First-principles data

Formula & Symmetry & Theory & Resistivity times mean free path along worst axis [×10⁻¹⁶ Ω m²] \\
\hline
Y₅CTe₅ & C2/m, #12 & r2SCAN+rVV10 & 54.6 \\
Ru2Zn2P & P4/mbm & r²SCAN & 41.8 \\